crystal & system & theory & remark & log₁₀ of the uptake selectivity ratio, Ru(0001) over hydroxylated Si3N4, at 150 °C & log₁₀ of the uptake selectivity ratio, Ru(0001) over hydroxylated Si3N4, at 250 °C & log₁₀ of the uptake selectivity ratio, Ru(0001) over hydroxylated Si3N4, at 350 °C \\
\hline
clean Ru(0001) versus OH/NH-terminated β-Si3N4(0001) (6.0 and 6.0 nm⁻², respectively) & initial uptake of bis(ethylcyclopentadienyl)ruthenium after the inhibitor aniline (100 Pa; a full layer wherever it stays), partial pressure of the precursor: 10 Pa & transition-state theory on optB88-vdW//r2SCAN+rVV10 (no better than guessing on published processes) & r2SCAN+rVV10 missed its lab check on sticking probabilities; first steps on ideal surfaces, not a film's selectivity; the slab has a lower form; this approach missed its lab check on selectivity; uptake on Ru(0001) may be too high & 19.1 & 15.2 & 12.5 \\